Simulation summary

Formula & Space group & Case & Theory & Remark & Result \\
\hline
wurtzite aluminium nitride & P6$_{3}$mc, No. 186 & Hf on the Al site (Hf$_{\mathrm{Al}}$), most stable geometry for each charge state & r2SCAN & the spin is unsure; not checked against measurements & lowest principal value of the elastic dipole tensor for q = -1, E$_{F}$ = E$_{VBM}$ (positive = expansive) 4.8 eV; intermediate principal value of the elastic dipole tensor (positive = expansive) for charge state -1, Fermi level at the VBM 20.5 eV; largest principal value of the elastic dipole tensor in charge state -1 with the Fermi level at the VBM (positive for lattice expansion) 20.6 eV \\
m-zirconium(IV) oxide & - & interstitial Zr (Zr$_{\mathrm{i}}$), most stable geometry for each charge state & r2SCAN & not checked against measurements & lowest principal value of the elastic dipole tensor for q = +2, E$_{F}$ = E$_{VBM}$ (positive = expansive) 8.7 eV; intermediate principal value of the elastic dipole tensor (positive = expansive) for charge state +2, Fermi level at the VBM 22.4 eV; largest principal value of the elastic dipole tensor in charge state +2 with the Fermi level at the VBM (positive for lattice expansion) 25.0 eV \\
B4 zinc monoxide & - & Li-vacancy pair (Li$_{\mathrm{Zn}}$–Va$_{\mathrm{Zn}}$), at the global minimum of its migration energy profile & PBEsol & the pair may not be bound; a rival form or path lies close; not checked against measurements & lowest principal value of the elastic dipole tensor for q = -3, E$_{F}$ = E$_{VBM}$ (positive = expansive) -1.9 eV; intermediate principal value of the elastic dipole tensor (positive = expansive) for charge state -3, Fermi level at the VBM -1.7 eV; largest principal value of the elastic dipole tensor in charge state -3 with the Fermi level at the VBM (positive for lattice expansion) -1.3 eV \\
L12 scandium trialuminide & - & Fe on the Al site (Fe$_{\mathrm{Al}}$) & PBEsol & not checked against measurements & minimum principal component of the elastic dipole tensor (positive = expansive) -3.0 eV; P$_{2}$, elastic dipole tensor eigenvalue with P$_{1}$ ≤ P$_{2}$ ≤ P$_{3}$ (positive for expansion) -3.0 eV; largest principal value of the elastic dipole tensor (positive for lattice expansion) -2.6 eV \\
α-quartz SiO2 & P3221 & Os on Si's site, in its lowest form at each charge & r2SCAN & the spin is unsure; not checked against measurements & algebraically smallest eigenvalue of P$_{ij}$, the elastic dipole tensor, in the 0 charge state (positive if the crystal expands) -1.6 eV; intermediate principal elastic dipole component, charge 0 (sign convention: positive = expansive) 3.4 eV; maximum eigenvalue of the elastic dipole tensor P$_{ij}$ for q = 0 (positive = expansive) 5.8 eV \\
HfZrO4 & Pc & interstitial H next to interstitial O, an ordered alloy, in its lowest form at each charge & r2SCAN & not checked against measurements & lowest principal value of the elastic dipole tensor for q = -3, E$_{F}$ = E$_{VBM}$ (positive = expansive) 2.0 eV; intermediate principal value of the elastic dipole tensor (positive = expansive) for charge state -3, Fermi level at the VBM 17.6 eV; largest principal value of the elastic dipole tensor in charge state -3 with the Fermi level at the VBM (positive for lattice expansion) 27.2 eV \\
Si$_{2}$N$_{2}$O (disilicon dinitride oxide) & Cmc2$_{1}$, No. 36 & Li interstitial (Li$_{\mathrm{i}}$), at the global minimum of its migration energy profile & r2SCAN & not checked against measurements & lowest principal value of the elastic dipole tensor for q = +1, E$_{F}$ = E$_{VBM}$ (positive = expansive) -6.9 eV; intermediate principal value of the elastic dipole tensor (positive = expansive) for charge state +1, Fermi level at the VBM -6.3 eV; largest principal value of the elastic dipole tensor in charge state +1 with the Fermi level at the VBM (positive for lattice expansion) -5.7 eV \\
β-Si3N4 & P63/m & vanadium (V, which isn't a vacancy) on Si's site, in its lowest form at each charge & HSE06 & not checked against measurements & lowest principal value of the elastic dipole tensor for q = +1, E$_{F}$ = E$_{VBM}$ (positive = expansive) 4.3 eV; intermediate principal value of the elastic dipole tensor (positive = expansive) for charge state +1, Fermi level at the VBM 6.3 eV; largest principal value of the elastic dipole tensor in charge state +1 with the Fermi level at the VBM (positive for lattice expansion) 7.2 eV \\
InGaZnO4 & P2/m & interstitial O, with its cations ordered, in its lowest form at each charge & DD-r²SCAN & not checked against measurements & lowest principal value of the elastic dipole tensor for q = -2, E$_{F}$ = E$_{VBM}$ (positive = expansive) -1.0 eV; intermediate principal value of the elastic dipole tensor (positive = expansive) for charge state -2, Fermi level at the VBM 11.1 eV; largest principal value of the elastic dipole tensor in charge state -2 with the Fermi level at the VBM (positive for lattice expansion) 16.5 eV \\
Rh (elemental rhodium) & Fm$\bar{3}$m, No. 225 & Co-vacancy pair (Co$_{\mathrm{Rh}}$–Va$_{\mathrm{Rh}}$), at the global minimum of its migration energy profile & r2SCAN & the same calculation in PBEsol missed its lab check & minimum principal component of the elastic dipole tensor (positive = expansive) -12.1 eV; P$_{2}$, elastic dipole tensor eigenvalue with P$_{1}$ ≤ P$_{2}$ ≤ P$_{3}$ (positive for expansion) -11.1 eV; largest principal value of the elastic dipole tensor (positive for lattice expansion) -10.7 eV \\
CuAu-type In$_{0.5}$Ga$_{0.5}$As & - & Si-vacancy pair (Si$_{\mathrm{Ga}}$–Va$_{\mathrm{Ga}}$), ordered phase of the alloy, minimum-energy defect configuration at each q & DD-r²SCAN & not checked against measurements & lowest principal value of the elastic dipole tensor for q = -1, E$_{F}$ = E$_{VBM}$ (positive = expansive) -9.3 eV; intermediate principal value of the elastic dipole tensor (positive = expansive) for charge state -1, Fermi level at the VBM -6.2 eV; largest principal value of the elastic dipole tensor in charge state -1 with the Fermi level at the VBM (positive for lattice expansion) -3.9 eV \\
beta-gallium sesquioxide & - & F on the O site (F$_{\mathrm{O}}$), most stable geometry for each charge state & DD-r²SCAN & not checked against measurements & lowest principal value of the elastic dipole tensor for q = +1, E$_{F}$ = E$_{VBM}$ (positive = expansive) 0.0 eV; intermediate principal value of the elastic dipole tensor (positive = expansive) for charge state +1, Fermi level at the VBM 2.5 eV; largest principal value of the elastic dipole tensor in charge state +1 with the Fermi level at the VBM (positive for lattice expansion) 3.0 eV \\
4H-SiC & P63mc & B on C's site next to P on C's site, in its lowest form at each charge & r2SCAN & not checked against measurements & algebraically smallest eigenvalue of P$_{ij}$, the elastic dipole tensor, in the 0 charge state (positive if the crystal expands) 23.0 eV; intermediate principal elastic dipole component, charge 0 (sign convention: positive = expansive) 24.3 eV; maximum eigenvalue of the elastic dipole tensor P$_{ij}$ for q = 0 (positive = expansive) 24.4 eV \\
diamond cubic elemental silicon & Fd$\bar{3}$m, No. 227 & B-In pair (B$_{\mathrm{Si}}$–In$_{\mathrm{Si}}$), most stable geometry for each charge state & r2SCAN & the pair may not be bound & lowest principal value of the elastic dipole tensor for q = -2, E$_{F}$ = E$_{VBM}$ (positive = expansive) -4.2 eV; intermediate principal value of the elastic dipole tensor (positive = expansive) for charge state -2, Fermi level at the VBM -4.2 eV; largest principal value of the elastic dipole tensor in charge state -2 with the Fermi level at the VBM (positive for lattice expansion) -2.4 eV \\
HfO2 & Pca21 & vacancy of O next to a vacancy of O, in its lowest form at each charge & r2SCAN & the pair may not be bound; not checked against measurements & lowest principal value of the elastic dipole tensor for q = +4, E$_{F}$ = E$_{VBM}$ (positive = expansive) -5.1 eV; intermediate principal value of the elastic dipole tensor (positive = expansive) for charge state +4, Fermi level at the VBM -0.4 eV; largest principal value of the elastic dipole tensor in charge state +4 with the Fermi level at the VBM (positive for lattice expansion) 7.1 eV \\
hexagonal gallium mononitride & - & Ru on the Ga site (Ru$_{\mathrm{Ga}}$), most stable geometry for each charge state & r2SCAN & the spin is unsure; not checked against measurements & lowest principal value of the elastic dipole tensor for q = -1, E$_{F}$ = E$_{VBM}$ (positive = expansive) 6.3 eV; intermediate principal value of the elastic dipole tensor (positive = expansive) for charge state -1, Fermi level at the VBM 7.8 eV; largest principal value of the elastic dipole tensor in charge state -1 with the Fermi level at the VBM (positive for lattice expansion) 11.4 eV \\